Calculated properties

cubic Y-Zn-Pb compound YZnPb (space group #216) by PET-OMAD-S (machine-learned potential) → K0 55 GPa
α-lithium aluminate (space group #166) by PET-OMAD-S (machine-learned potential) → K0 140 GPa